Relaxed structures from a DFT study of interstitial F at the threading edge (a-type) dislocation in GaN (P63mc)

They can include metastable forms and reference structures, such as a clean host or a free molecule. Learned potentials proposed many of the starting structures, and made any amorphous part.

The defect in the dipole's cell (FGa340N340, charge -1), relaxed in r2SCAN:
681
Lattice="27.1075 0 -0.0001 1.6682 27.6389 -0.0003 0 0 10.3674" pbc="T T T"
Ga 19.432 0.174 0.001
Ga 22.787 0.173 0
Ga 16.034 0.35 0.004
Ga 26.207 0.359 0.002
Ga 2.512 0.55 0.003
Ga 12.643 0.548 0.003
Ga 5.906 0.707 0.003
Ga 9.262 0.71 0.003
Ga 17.809 2.947 0
Ga 21.122 2.888 -0.001
Ga 24.44 2.936 -0.001
Ga 0.711 3.093 0
Ga 14.449 3.111 0
Ga 4.131 3.294 0.001
Ga 11.045 3.319 0
Ga 7.592 3.474 0.002
Ga 27.399 8.516 0
Ga 14.95 8.581 -0.001
Ga 3.328 8.725 0
Ga 13.765 17.247 -0.001
Ga 4.568 17.336 0
Ga 7.643 17.408 0.001
Ga 10.722 17.376 0.001
Ga 15.395 19.982 0
Ga 2.962 20.052 0
Ga 12.317 20.113 0.002
Ga 6.072 20.153 0.002
Ga 9.2 20.173 0.002
Ga 17.249 22.65 0.006
Ga 4.389 22.849 0
Ga 14.046 22.809 0.001
Ga 7.614 22.916 0.001
Ga 10.832 22.902 0.001
Ga 22.769 25.002 0.009
Ga 19.272 25.228 0.009
Ga 26.282 25.261 0.001
Ga 15.885 25.427 0.001
Ga 2.582 25.458 0.001
Ga 5.933 25.599 0.001
Ga 9.242 25.645 0.002
Ga 12.546 25.583 0.001
Ga 21.278 19.369 0.074
Ga 20.381 22.482 0.071
N 18.032 8.449 1.948
N 21.157 8.383 1.948
N 24.29 8.407 1.947
N 27.403 8.525 1.947
N 14.942 8.596 1.947
N 3.333 8.744 1.94
N 11.929 8.814 1.936
N 6.16 9.153 1.894
N 9.114 9.2 1.887
N 19.643 11.201 1.938
N 22.705 11.166 1.937
N 16.612 11.346 1.941
N 25.759 11.253 1.938
N 1.655 11.463 1.938
N 13.622 11.556 1.939
N 4.586 11.779 1.925
N 10.689 11.834 1.923
N 7.632 11.928 1.919
N 21.185 13.943 1.924
N 24.217 13.972 1.926
N 18.178 14.09 1.932
N 27.204 14.186 1.934
N 15.201 14.314 1.938
N 3.06 14.465 1.934
N 12.225 14.534 1.935
N 6.098 14.63 1.933
N 9.178 14.651 1.934
N 22.709 16.66 1.898
N 19.721 16.805 1.916
N 25.67 16.886 1.923
N 16.766 17.072 1.935
N 1.523 17.177 1.936
N 4.56 17.35 1.94
N 13.771 17.266 1.94
N 7.64 17.418 1.941
N 10.724 17.389 1.941
N 21.299 19.531 1.91
N 24.106 19.535 1.89
N 18.4 19.815 1.923
N 27.018 19.883 1.929
N 15.387 19.994 1.941
N 2.964 20.061 1.942
N 12.313 20.12 1.946
N 6.071 20.157 1.946
N 9.198 20.177 1.947
N 20.481 22.466 1.926
N 24.99 22.482 1.949
N 22.787 0.148 1.97
N 19.435 0.154 1.971
N 16.029 0.331 1.968
N 26.206 0.322 1.965
N 2.511 0.516 1.965
N 12.64 0.521 1.967
N 5.905 0.686 1.971
N 9.259 0.692 1.971
N 17.81 2.929 1.965
N 21.122 2.873 1.963
N 24.44 2.913 1.964
N 0.712 3.061 1.964
N 14.445 3.088 1.965
N 4.13 3.261 1.969
N 11.042 3.289 1.97
N 7.59 3.466 1.983
N 19.513 5.63 1.958
N 22.762 5.616 1.958
N 16.249 5.722 1.96
N 26.035 5.683 1.96
N 2.256 5.842 1.964
N 12.934 5.894 1.964
N 5.675 6.115 1.976
N 9.521 6.17 1.974
N 17.272 22.634 1.961
N 28.255 22.697 1.951
N 4.384 22.838 1.953
N 14.047 22.802 1.955
N 7.612 22.907 1.955
N 10.83 22.895 1.955
N 22.777 24.978 1.982
N 19.259 25.223 1.97
N 26.284 25.221 1.966
N 2.583 25.426 1.961
N 15.878 25.403 1.963
N 5.932 25.577 1.962
N 9.239 25.629 1.963
N 12.542 25.566 1.963
Ga 22.665 18.466 2.541
Ga 19.796 18.66 2.544
Ga 18.89 21.616 2.547
Ga 19.457 2.006 2.593
Ga 22.782 2.003 2.592
Ga 16.092 2.163 2.594
Ga 26.159 2.156 2.594
Ga 2.459 2.349 2.597
Ga 12.704 2.357 2.597
Ga 5.89 2.539 2.601
Ga 9.29 2.547 2.6
Ga 21.133 4.716 2.592
Ga 17.861 4.772 2.592
Ga 24.41 4.755 2.592
Ga 0.626 4.893 2.594
Ga 14.55 4.921 2.593
Ga 4.019 5.09 2.6
Ga 11.166 5.124 2.598
Ga 7.581 5.325 2.637
Ga 19.574 7.471 2.593
Ga 22.731 7.457 2.593
Ga 25.885 7.521 2.594
Ga 16.436 7.561 2.593
Ga 1.901 7.662 2.596
Ga 13.342 7.714 2.595
Ga 4.931 7.875 2.597
Ga 10.341 7.923 2.594
Ga 21.165 10.22 2.59
Ga 24.256 10.243 2.591
Ga 18.086 10.288 2.592
Ga 15.049 10.439 2.592
Ga 27.323 10.362 2.593
Ga 3.226 10.582 2.591
Ga 12.058 10.652 2.589
Ga 6.144 10.946 2.591
Ga 9.141 10.983 2.589
Ga 19.645 13.031 2.585
Ga 22.707 12.994 2.584
Ga 25.763 13.082 2.587
Ga 16.629 13.187 2.588
Ga 1.657 13.302 2.588
Ga 13.647 13.4 2.588
Ga 4.62 13.592 2.591
Ga 10.675 13.642 2.592
Ga 7.643 13.725 2.592
Ga 21.179 15.761 2.57
Ga 24.236 15.788 2.577
Ga 18.179 15.928 2.578
Ga 27.226 16.018 2.585
Ga 15.214 16.161 2.586
Ga 3.085 16.292 2.59
Ga 6.115 16.447 2.593
Ga 12.219 16.36 2.592
Ga 9.177 16.468 2.593
Ga 25.651 18.701 2.582
Ga 16.851 18.921 2.582
Ga 1.486 19.013 2.587
Ga 13.822 19.101 2.59
Ga 4.54 19.178 2.592
Ga 7.64 19.245 2.593
Ga 10.745 19.217 2.592
Ga 26.72 21.693 2.586
Ga 15.623 21.82 2.582
Ga 2.806 21.884 2.589
Ga 6.015 21.986 2.59
Ga 9.219 22.008 2.591
Ga 12.418 21.951 2.589
Ga 20.922 24.169 2.576
Ga 24.605 24.282 2.593
Ga 17.522 24.45 2.58
Ga 28.043 24.512 2.589
Ga 14.174 24.631 2.588
Ga 4.292 24.666 2.59
Ga 7.597 24.742 2.591
Ga 10.878 24.73 2.591
Ga 22.768 26.864 2.59
Ga 19.356 27.039 2.59
Ga 26.203 27.053 2.592
Ga 15.962 27.232 2.593
Ga 2.515 27.253 2.594
Ga 5.907 27.415 2.594
Ga 12.587 27.406 2.593
Ga 9.251 27.472 2.594
Ga 7.651 8.442 2.719
Ga 23.741 21.213 2.659
N 19.577 7.47 4.54
N 22.73 7.457 4.54
N 25.881 7.521 4.539
N 16.445 7.555 4.538
N 1.886 7.655 4.534
N 13.363 7.7 4.533
N 4.901 7.852 4.526
N 10.38 7.894 4.522
N 7.657 8.151 4.513
N 21.164 10.208 4.533
N 24.261 10.231 4.533
N 18.081 10.272 4.533
N 27.333 10.346 4.533
N 15.043 10.417 4.533
N 3.239 10.562 4.53
N 12.051 10.63 4.528
N 6.162 10.902 4.508
N 9.13 10.942 4.505
N 19.636 13.008 4.523
N 22.712 12.975 4.522
N 25.782 13.062 4.525
N 16.611 13.16 4.528
N 1.678 13.28 4.529
N 13.63 13.375 4.53
N 4.639 13.566 4.523
N 10.66 13.618 4.523
N 7.646 13.703 4.519
N 21.176 15.729 4.506
N 24.259 15.76 4.508
N 18.154 15.89 4.516
N 27.243 15.999 4.523
N 15.197 16.133 4.53
N 3.102 16.271 4.529
N 12.205 16.339 4.531
N 6.123 16.431 4.529
N 9.173 16.452 4.53
N 22.722 18.406 4.456
N 19.734 18.584 4.475
N 25.642 18.696 4.51
N 16.841 18.894 4.528
N 1.487 18.995 4.531
N 13.816 19.083 4.536
N 4.543 19.167 4.536
N 7.64 19.237 4.538
N 10.741 19.206 4.538
N 23.552 21.307 4.504
N 18.855 21.597 4.523
N 26.69 21.699 4.541
N 15.625 21.814 4.545
N 2.799 21.887 4.545
N 6.014 21.99 4.546
N 9.219 22.01 4.546
N 12.42 21.951 4.547
N 19.456 2.033 4.558
N 22.786 2.031 4.558
N 16.093 2.191 4.557
N 26.162 2.191 4.555
N 2.461 2.383 4.559
N 12.704 2.387 4.561
N 5.892 2.563 4.569
N 9.288 2.569 4.57
N 21.134 4.731 4.551
N 17.863 4.788 4.551
N 24.411 4.774 4.551
N 0.623 4.917 4.552
N 14.556 4.94 4.552
N 4.017 5.119 4.562
N 11.171 5.148 4.561
N 7.586 5.335 4.595
N 20.958 24.253 4.551
N 24.605 24.32 4.561
N 17.525 24.478 4.555
N 28.039 24.537 4.554
N 14.174 24.649 4.553
N 4.291 24.686 4.553
N 10.877 24.744 4.553
N 7.597 24.757 4.553
N 22.773 26.901 4.567
N 19.361 27.077 4.559
N 26.208 27.092 4.558
N 2.517 27.288 4.556
N 15.961 27.263 4.558
N 5.909 27.442 4.559
N 12.584 27.43 4.559
N 9.251 27.493 4.56
Ga 24.053 19.581 5.141
Ga 24.917 22.47 5.148
Ga 19.434 0.178 5.186
Ga 22.788 0.175 5.184
Ga 16.033 0.353 5.189
Ga 26.204 0.355 5.185
Ga 2.51 0.547 5.186
Ga 12.645 0.545 5.186
Ga 5.906 0.706 5.186
Ga 9.263 0.708 5.186
Ga 17.809 2.948 5.183
Ga 21.122 2.889 5.183
Ga 24.441 2.936 5.183
Ga 0.71 3.092 5.184
Ga 14.449 3.111 5.184
Ga 4.13 3.293 5.185
Ga 11.045 3.318 5.183
Ga 7.592 3.474 5.186
Ga 19.514 5.638 5.181
Ga 22.761 5.626 5.181
Ga 16.255 5.73 5.179
Ga 26.03 5.697 5.18
Ga 2.249 5.856 5.177
Ga 12.943 5.902 5.174
Ga 5.678 6.139 5.173
Ga 9.519 6.2 5.17
Ga 18.034 8.442 5.182
Ga 21.157 8.381 5.182
Ga 24.289 8.404 5.182
Ga 27.399 8.516 5.184
Ga 14.949 8.581 5.183
Ga 3.327 8.726 5.184
Ga 11.941 8.792 5.181
Ga 6.196 9.098 5.165
Ga 9.091 9.145 5.16
Ga 19.639 11.19 5.181
Ga 22.706 11.159 5.181
Ga 25.766 11.242 5.182
Ga 16.605 11.329 5.181
Ga 1.665 11.446 5.181
Ga 13.616 11.535 5.18
Ga 4.609 11.752 5.178
Ga 10.674 11.807 5.177
Ga 7.636 11.905 5.176
Ga 21.181 13.93 5.176
Ga 24.225 13.96 5.179
Ga 18.167 14.071 5.178
Ga 27.218 14.172 5.178
Ga 15.19 14.293 5.179
Ga 3.079 14.444 5.181
Ga 12.212 14.513 5.182
Ga 6.108 14.615 5.182
Ga 9.175 14.636 5.182
Ga 22.714 16.64 5.173
Ga 19.707 16.769 5.174
Ga 25.671 16.884 5.172
Ga 16.762 17.053 5.177
Ga 1.532 17.159 5.18
Ga 13.766 17.248 5.183
Ga 4.566 17.337 5.184
Ga 7.642 17.409 5.185
Ga 10.722 17.376 5.185
Ga 18.431 19.785 5.186
Ga 26.995 19.87 5.178
Ga 15.404 19.978 5.185
Ga 2.954 20.051 5.184
Ga 12.321 20.112 5.186
Ga 6.069 20.153 5.185
Ga 9.201 20.173 5.186
Ga 17.295 22.638 5.185
Ga 28.229 22.701 5.174
Ga 4.376 22.846 5.183
Ga 14.065 22.805 5.184
Ga 7.612 22.915 5.184
Ga 10.838 22.9 5.184
Ga 22.775 25.014 5.194
Ga 19.267 25.245 5.199
Ga 26.272 25.251 5.186
Ga 15.89 25.42 5.186
Ga 2.576 25.452 5.185
Ga 5.931 25.596 5.185
Ga 9.243 25.643 5.185
Ga 12.549 25.58 5.185
Ga 21.281 19.236 5.278
Ga 20.374 22.556 5.283
N 26.207 0.323 7.149
N 2.511 0.516 7.149
N 17.81 2.929 7.149
N 21.123 2.873 7.147
N 24.44 2.913 7.148
N 0.712 3.062 7.148
N 14.445 3.088 7.149
N 19.513 5.63 7.142
N 22.762 5.616 7.141
N 16.249 5.722 7.144
N 26.035 5.684 7.143
N 2.257 5.842 7.148
N 12.934 5.894 7.147
N 18.032 8.45 7.132
N 21.157 8.384 7.131
N 24.29 8.408 7.131
N 27.403 8.525 7.13
N 14.942 8.596 7.13
N 3.333 8.744 7.123
N 11.929 8.814 7.12
N 6.16 9.153 7.077
N 9.114 9.2 7.071
N 19.643 11.202 7.122
N 22.705 11.168 7.121
N 16.612 11.346 7.124
N 25.758 11.255 7.122
N 1.655 11.464 7.122
N 13.622 11.556 7.122
N 4.586 11.779 7.109
N 10.689 11.834 7.107
N 7.632 11.928 7.103
N 21.185 13.947 7.108
N 24.216 13.976 7.11
N 18.178 14.091 7.115
N 27.204 14.186 7.116
N 15.201 14.314 7.121
N 3.059 14.465 7.118
N 12.225 14.533 7.119
N 6.097 14.63 7.117
N 9.178 14.651 7.117
N 22.708 16.675 7.09
N 19.718 16.809 7.1
N 25.669 16.887 7.103
N 16.766 17.071 7.118
N 1.523 17.177 7.12
N 4.559 17.35 7.123
N 13.77 17.266 7.123
N 7.64 17.418 7.125
N 10.724 17.389 7.125
N 21.285 19.509 7.062
N 24.106 19.541 7.055
N 18.397 19.815 7.112
N 27.018 19.885 7.118
N 15.386 19.994 7.124
N 2.964 20.06 7.125
N 12.313 20.12 7.129
N 6.071 20.157 7.129
N 9.198 20.177 7.131
N 20.441 22.485 7.102
N 25.008 22.493 7.098
N 17.27 22.633 7.13
N 28.262 22.7 7.126
N 4.386 22.838 7.135
N 14.046 22.802 7.136
N 7.612 22.908 7.138
N 10.83 22.895 7.138
N 2.585 25.427 7.144
N 15.878 25.402 7.145
N 5.932 25.577 7.145
N 9.239 25.629 7.147
N 12.542 25.566 7.146
N 22.787 0.148 7.154
N 19.435 0.154 7.155
N 16.029 0.331 7.151
N 12.64 0.521 7.15
N 5.905 0.687 7.154
N 9.259 0.692 7.155
N 4.131 3.261 7.153
N 11.042 3.289 7.153
N 7.59 3.466 7.167
N 5.675 6.115 7.159
N 9.521 6.17 7.158
N 22.779 24.977 7.169
N 19.261 25.225 7.158
N 26.286 25.223 7.15
Ga 22.672 18.488 7.746
Ga 19.457 2.006 7.777
Ga 22.782 2.003 7.776
Ga 16.092 2.163 7.779
Ga 26.159 2.157 7.778
Ga 2.459 2.349 7.781
Ga 12.704 2.357 7.78
Ga 5.89 2.539 7.784
Ga 9.29 2.547 7.784
Ga 21.133 4.716 7.776
Ga 17.861 4.772 7.776
Ga 24.41 4.755 7.776
Ga 0.626 4.893 7.778
Ga 14.55 4.921 7.777
Ga 4.019 5.091 7.784
Ga 11.166 5.124 7.782
Ga 7.581 5.325 7.82
Ga 19.574 7.471 7.777
Ga 22.731 7.457 7.776
Ga 25.885 7.522 7.777
Ga 16.437 7.561 7.777
Ga 1.901 7.663 7.78
Ga 13.342 7.714 7.778
Ga 4.931 7.875 7.781
Ga 10.341 7.923 7.778
Ga 21.165 10.221 7.774
Ga 24.255 10.244 7.775
Ga 18.087 10.289 7.776
Ga 15.049 10.439 7.776
Ga 27.323 10.363 7.776
Ga 3.226 10.582 7.774
Ga 12.058 10.652 7.773
Ga 6.144 10.946 7.774
Ga 9.141 10.983 7.772
Ga 19.646 13.033 7.77
Ga 22.706 12.996 7.769
Ga 25.762 13.084 7.772
Ga 16.629 13.187 7.772
Ga 1.656 13.302 7.772
Ga 13.647 13.4 7.772
Ga 4.619 13.592 7.775
Ga 10.675 13.642 7.775
Ga 7.643 13.725 7.775
Ga 21.179 15.767 7.758
Ga 24.235 15.792 7.765
Ga 18.178 15.927 7.766
Ga 27.225 16.018 7.769
Ga 15.214 16.16 7.771
Ga 3.085 16.292 7.774
Ga 6.115 16.447 7.777
Ga 12.219 16.36 7.776
Ga 9.177 16.468 7.777
Ga 19.785 18.661 7.757
Ga 25.65 18.699 7.765
Ga 16.844 18.919 7.77
Ga 1.487 19.012 7.773
Ga 13.82 19.101 7.775
Ga 4.54 19.177 7.775
Ga 7.64 19.245 7.776
Ga 10.744 19.217 7.776
Ga 18.864 21.614 7.766
Ga 26.736 21.701 7.77
Ga 15.619 21.821 7.766
Ga 2.81 21.885 7.769
Ga 6.017 21.986 7.773
Ga 9.219 22.008 7.774
Ga 12.417 21.951 7.772
Ga 20.931 24.177 7.781
Ga 24.613 24.279 7.78
Ga 17.52 24.449 7.767
Ga 28.047 24.514 7.772
Ga 14.173 24.631 7.772
Ga 4.293 24.666 7.773
Ga 7.597 24.742 7.775
Ga 10.878 24.73 7.774
Ga 22.77 26.864 7.776
Ga 19.356 27.04 7.78
Ga 26.205 27.055 7.775
Ga 15.962 27.232 7.776
Ga 2.515 27.254 7.777
Ga 5.907 27.416 7.777
Ga 12.587 27.407 7.777
Ga 9.251 27.472 7.778
Ga 7.651 8.442 7.903
Ga 23.838 21.21 7.872
F 21.279 21.058 9.6
N 19.456 2.031 9.743
N 22.786 2.03 9.742
N 16.093 2.191 9.741
N 26.163 2.193 9.739
N 2.462 2.385 9.743
N 12.703 2.39 9.744
N 21.134 4.73 9.734
N 17.863 4.787 9.735
N 24.41 4.774 9.734
N 0.623 4.918 9.736
N 14.556 4.94 9.736
N 4.017 5.12 9.745
N 11.171 5.149 9.745
N 19.577 7.469 9.724
N 22.73 7.457 9.724
N 25.88 7.521 9.722
N 16.445 7.555 9.722
N 1.886 7.656 9.718
N 13.364 7.7 9.717
N 4.902 7.852 9.709
N 10.38 7.895 9.705
N 7.657 8.151 9.697
N 21.164 10.208 9.716
N 24.26 10.232 9.716
N 18.081 10.272 9.717
N 27.332 10.346 9.716
N 15.043 10.417 9.717
N 3.239 10.561 9.713
N 12.051 10.63 9.712
N 6.163 10.901 9.692
N 9.13 10.942 9.688
N 19.637 13.009 9.707
N 22.711 12.976 9.706
N 25.78 13.062 9.709
N 16.612 13.159 9.712
N 1.68 13.276 9.712
N 13.63 13.374 9.714
N 4.64 13.565 9.707
N 10.66 13.617 9.706
N 7.647 13.702 9.703
N 21.174 15.733 9.689
N 24.255 15.764 9.694
N 18.155 15.89 9.702
N 27.25 15.989 9.706
N 15.196 16.131 9.714
N 3.105 16.269 9.712
N 12.204 16.338 9.715
N 6.124 16.43 9.713
N 9.173 16.451 9.714
N 22.714 18.431 9.656
N 19.733 18.584 9.679
N 25.669 18.673 9.691
N 16.826 18.889 9.711
N 1.5 18.992 9.714
N 13.809 19.082 9.72
N 4.548 19.165 9.719
N 7.641 19.236 9.721
N 10.739 19.205 9.721
N 23.805 21.279 9.684
N 18.732 21.627 9.722
N 26.764 21.709 9.726
N 15.586 21.819 9.727
N 2.825 21.888 9.726
N 6.021 21.99 9.729
N 9.217 22.01 9.729
N 12.407 21.951 9.729
N 20.946 24.242 9.745
N 24.624 24.323 9.747
N 17.509 24.49 9.739
N 28.051 24.544 9.738
N 4.296 24.689 9.736
N 10.875 24.746 9.737
N 14.167 24.653 9.737
N 7.598 24.758 9.736
N 19.36 27.073 9.746
N 26.212 27.099 9.74
N 2.52 27.293 9.739
N 15.957 27.27 9.741
N 5.91 27.444 9.742
N 12.583 27.433 9.743
N 9.251 27.495 9.743
N 5.892 2.564 9.753
N 9.287 2.57 9.753
N 7.586 5.336 9.778
N 22.774 26.896 9.752
Ga 6.196 9.098 10.348
Ga 9.091 9.145 10.344
Ga 22.706 16.664 10.347
Ga 24.089 19.557 10.341
Ga 19.514 5.637 10.365
Ga 22.761 5.625 10.365
Ga 16.255 5.73 10.363
Ga 26.03 5.697 10.363
Ga 2.249 5.856 10.361
Ga 12.943 5.902 10.358
Ga 5.678 6.139 10.357
Ga 9.519 6.2 10.354
Ga 18.034 8.442 10.366
Ga 21.156 8.381 10.366
Ga 24.288 8.404 10.366
Ga 11.941 8.792 10.365
Ga 19.639 11.191 10.364
Ga 22.706 11.16 10.364
Ga 25.765 11.242 10.366
Ga 16.605 11.329 10.365
Ga 1.666 11.444 10.365
Ga 13.616 11.535 10.364
Ga 4.609 11.752 10.361
Ga 10.674 11.807 10.361
Ga 7.636 11.904 10.36
Ga 21.181 13.936 10.359
Ga 24.223 13.964 10.362
Ga 18.168 14.073 10.362
Ga 27.22 14.167 10.363
Ga 15.19 14.293 10.363
Ga 3.079 14.443 10.364
Ga 12.212 14.512 10.366
Ga 6.108 14.614 10.365
Ga 9.175 14.636 10.365
Ga 19.71 16.787 10.354
Ga 25.679 16.871 10.357
Ga 16.762 17.052 10.36
Ga 1.534 17.158 10.362
Ga 18.414 19.797 10.355
Ga 27.008 19.871 10.355
Ga 25.017 22.492 10.359
Ga 28.27 22.71 10.364
